Computed values

Crystal & Space group & Case & Functional & Remark & Result \\
\hline
tetragonal (P42/nmc) Hf0.5Zr0.5O2 co-doped with 9.38 at.% Ga and 9.38 at.% P (cation basis) & - & unstressed, disorder represented by a single Hf13Zr13Ga3P3O64 quasirandom cell & r2SCAN & not checked against measurements; the tetragonal cell is distorted, and is tetragonal only on average & average high-frequency dielectric constant ε∞ 4.61 \\
amorphous Ga-Zn-O with Ga:Zn = 5:1 & - & Ga atom (with a share of the trapped electrons; neighbours O at 1.87, 1.94, 1.95 and 2.03 Å; nearest metal Ga at 2.47 Å; 4.9 Å from the defect) at interstitial H (charge -1; as a hydroxyl; nearest metals Ga at 2.3 Å, Zn at 2.4 Å, Ga at 2.6 Å, Ga at 3.1 Å and Zn at 3.2 Å) & HSE06 ΔSCF on r2SCAN geometries & not checked against measurements; a learned potential made the glass; metals trap two of the electrons; without the cell's charged background, about 0.2 eV higher per unit of positive charge & ΔBE(Ga 2p) relative to the Ga mean in the defect-free film -1.02 eV \\
a-In-Ga-O (In:Ga = 1:5) containing an H_i defect & - & number of atoms: 180, sample index: 1 & r2SCAN + transition-state theory & a learned potential made the glass; not checked against measurements & ratio of proton to deuteron diffusivity at 100 °C 2.8; ratio of proton to deuteron diffusivity at 200 °C 2.2; ratio of proton to deuteron diffusivity at 300 °C 1.8; ratio of proton to deuteron diffusivity at 400 °C 1.7 \\
clean Mo(110) & - & ordered monolayer of the phosphonic acid C7H9O3P (R-PO(OH)2 → RPO3H* + ½ H2, R = benzyl) & r2SCAN+rVV10 on rev-vdW-DF2 geometries & this kind of calculation missed its lab check & SAM packing density with the lowest energy per adsorbate (3.58 vs 4.09 vs 4.77) 4.09 molecules/nm² \\
the aqueous cleavage of the Si-O bond of Si(CH3)3-OH (a cluster model of a low-k organosilicate) by water & - & 3 further explicit waters, in pure water, direct path with no adduct & r2SCAN-D4/SMD//B3LYP-D4 & this method missed its lab check; the change with temperature is unreliable & log10 of the Eyring rate constant per bond (s⁻¹) in pure water at 80 °C -9.9; log10 of the Eyring rate constant per bond (s⁻¹) in pure water at 160 °C -7.3 \\
tantalum nitride & P-6m2 & argon trapped by the nitrogen vacancy, Ar coordinated by 6 Ta and 8 N & r2SCAN & - & Ar LVM energy (lowest of 3 modes, fixed host) 46 meV; intermediate ħω of the three localized Ar modes in a rigid host lattice 46 meV; ħω_max of the three Ar modes (fixed host) 49 meV \\
NiF2(110) surface & - & reaction Ni* + 2 F* + 2 CH3OH(g) → Ni vacancy + Ni(OCH3)2(g) + 2 HF(g) at a top Ni atom (originally bonded to 5 F), in-plane supercell area: 1.20 nm2 & r2SCAN+rVV10 & this method missed its lab check on which materials etch & overall energy of reaction per atom etched 5.90 eV \\
zincite (zinc oxide) & - & Ga-Li pair (Ga_Zn–Li_Zn), energetically preferred configuration in each charge state & r2SCAN & not checked against measurements & V_rel (q = 0) -3.7 Å3; biaxial strain coefficient of the formation energy, (001) plane, tensile strain positive, charge state q = 0 34 meV/%; strain derivative of the defect formation energy for uniaxial stress along [100] (tensile strain positive), charge state 0, minimum over defect orientations 8 meV/%; rate of change of the formation energy with uniaxial-stress tensile strain along [100], q = 0, highest value over orientations 9 meV/% \\